Q: What does TM give for USi3 (space group Pm-3m)?
A: The density of states within about 0.4 eV of the Fermi level is 0.773 states/eV per atom.